compound	symmetry	system	functional	remark	net moment [μB/atom]
CoPt2 (110)	I4/mmm	t_film = 9.6 Å	PBEsol	-	0.88
VAlO3	P21/m	(100) surface, 4.9 Å film	vdW-DF2	not the ground state	0.40
FeNi4Al3	Cmmm	-	MS-PBEl	not the ground state	0.39
Ca5Ir3S9O3	P-62m	-	PBEsol	-	0.02